Task: estimate the r2SCAN+rVV10 result for UFr₂Se₄ [I4/mmm, no. 139].
Answer: distance to the next valence band 0.00 eV